Eu3Hf3Sb4 [Pmma, no. 51]
functional: r²SCAN
mean atomic volume: 31.8 Å³/atom

VMo2O5 [P-1]
functional: r²SCAN+U
ΔEf: -2.08 eV atom⁻¹

NiAl3Ge3 [P-3m1, no. 164]
functional: PBEsol
ΔEf: -0.21 eV atom⁻¹

FeCuAsI [C2/m, no. 12]
functional: r²SCAN+rVV10
net magnetic moment μ: 0.00 μB/atom

Na5SiP3 [P21/c, no. 14]
functional: HSE06
calculated band gap Eg: 2.04 eV

CoMnSe3 [P1, no. 1]
functional: r²SCAN+rVV10
mean atomic volume: 18.6 Å³/atom

YMoSe3 [P-1]
functional: r²SCAN+rVV10
density: 5.89 g/cm³
energy relative to competing phases: 96 meV atom⁻¹
cohesive energy (E_coh): 5.03 eV atom⁻¹
D(EF): 0.14 per eV per atom

BeV2O6 [P2]
functional: HSE06
calculated direct gap Eg^dir: 4.31 eV
density: 2.51 g/cm³
energy relative to competing phases: -29 meV atom⁻¹

PaNiAg4 [Cmcm, no. 63]
functional: r²SCAN
mean atomic volume: 18.0 Å³/atom

CsRb2TlAt4 [R-3m, no. 166]
functional: the RPA on the volume (on r²SCAN's orbitals)
volume in the random-phase approximation: 43.90 Å³/atom

BaSc2ZrO6 [C2/m]
functional: r²SCAN
density: 4.15 g/cm³
energy relative to competing phases: 127 meV atom⁻¹
cohesive energy (E_coh): 6.88 eV atom⁻¹

Be2AlO2N [P-3m1]
functional: HSE06
calculated direct gap Eg^dir: 6.66 eV

Li5Ni4N4 [P-6m2], j: 0.2, double counting: fixed, bands: pbesol, kelvin: 600
functional: PBEsol+DMFT at 600 K with J = 0.2 eV and a fixed double counting, paramagnetic
DMFT bandgap Eg in the PM phase: 0.0 eV
DFT+DMFT mass enhancement factor: 1.38
DMFT electronic specific heat coefficient per formula unit: 13.7 mJ/(mol K²)
maximum single-axis long-lived local moment of the paramagnetic phase from DMFT: 0.12 μ_B
max. local √⟨m_z²⟩ (DMFT): 1.10 μ_B

Li2BeO2 [Ibam, no. 72]
functional: r²SCAN
bulk elastic modulus: 113 GPa

Y2Fe2GaGe3 [Amm2, no. 38]
functional: r²SCAN
density: 6.61 g/cm³
energy relative to competing phases: 20 meV atom⁻¹
cohesive energy (E_coh): 4.56 eV atom⁻¹
D(EF): 0.29 per eV per atom

LiY2ZrON3 [R3m, no. 160]
functional: r²SCAN+rVV10
mean atomic volume: 13.3 Å³/atom

ScFe2Ir4Zn [P4/mmm, no. 123]
functional: r²SCAN
largest atom-resolved magnetic moment: 3.49 μ_B
saturation magnetic polarisation Js: 0.92 T
magnitude of the spin polarization at the Fermi level: 87 %
energy gain of the FM state over the most stable alternative spin configuration: 140 meV per magnetic atom

CuCo2Se3 [C2/m]
functional: r²SCAN+rVV10
remark: the magnetic order is undecided
net magnetic moment μ: 0.24 μB/atom

MnNiAl [I4mm, no. 107]
functional: r²SCAN, by a search for non-collinear orders
total magnetic moment allowing for noncollinear order: 0.00 μB per formula unit

CuIn2WO4 [P21/c]
functional: r²SCAN
mean atomic volume: 14.3 Å³/atom

Bi2O3 [P63mc]
functional: r²SCAN, harmonic
lowest zone-center optical phonon frequency from r2SCAN (imaginary modes shown as negative): -79 1/cm
r2SCAN maximum zone-center phonon frequency without the nonanalytic correction: 547 1/cm
lowest r2SCAN phonon frequency at zone-boundary points q = G/2 (negative if imaginary): -69 1/cm
largest-magnitude imaginary frequency in the r2SCAN phonon spectrum (shown as negative, 0 if none): -79 1/cm
maximum phonon frequency (r2SCAN): 612 1/cm

Ba3CS [P-1, no. 2]
functional: r²SCAN
remark: the magnetic order is undecided
largest atom-resolved magnetic moment: 0.19 μ_B
saturation magnetic polarisation Js: 0.00 T
energy gain of the FM state over the most stable alternative spin configuration: -1 meV per magnetic atom

YNiCoO4 [P-1, no. 2]
functional: r²SCAN+U
mean atomic volume: 11.3 Å³/atom

TcCCl7 [P-1, no. 2]
functional: r²SCAN+rVV10
mean atomic volume: 23.7 Å³/atom

inverse Heusler Fe2CoGa
functional: r²SCAN
density: 8.49 g/cm³
cohesive energy (E_coh): 4.34 eV atom⁻¹
D(EF): 0.693 per eV per atom

CaNiO2 [Fd-3m, no. 227]
functional: r²SCAN+U
largest atom-resolved magnetic moment: 1.70 μ_B
saturation magnetic polarisation Js: 0.52 T
energy gain of the FM state over the most stable alternative spin configuration: 3 meV per magnetic atom

RhGa3 [Cmcm, no. 63]
functional: r²SCAN
net magnetic moment μ: 0.00 μB/atom

Hf2Mn4Al3C3 [Cmcm, no. 63], double counting: fixed, bands: r2scan, kelvin: 600
functional: r²SCAN+DMFT at 600 K with a fixed double counting
DMFT magnetic-ion character of the band-edge states (lesser of the two edge values, 0 if there is no gap or a broad band defines it): 0.00 %

Ba3SiSe5 [P63mc, no. 186]
functional: HSE06
calculated band gap Eg: 2.18 eV
measured: Ba3SiSe5 (orthorhombic, Pnma): band gap 2.58 eV

FeAl3N4 [P-42m]
functional: r²SCAN
density: 3.77 g/cm³
energy relative to competing phases: 43 meV atom⁻¹
cohesive energy (E_coh): 5.54 eV atom⁻¹

triclinic WO3 [P-1]
functional: derived from G0W0@HSE06
G0W0 correction to the HSE06 band gap: 0.50 eV

Ta3O4N [P-1]
functional: r²SCAN
remark: the magnetic order is undecided
net magnetic moment μ: 0.02 μB/atom